First-principles data

crystal	case	theory	remark	shortest Ti–O bond [Å]	longest Ti–O bond [Å]	bond length between surface Ti and adsorbate F [Å]
pristine anatase TiO2(101)	surface Ti atom (bonded to 5 O, and to F of the adsorbate; 0.6 Å below the adsorbate-free surface's top heavy atom) beside reacted ClF3 (split into ClF2 (on O) and F (on Ti)), coverage 0.86 per nm²	r2SCAN+rVV10	other products may be lower	1.93	2.03	1.83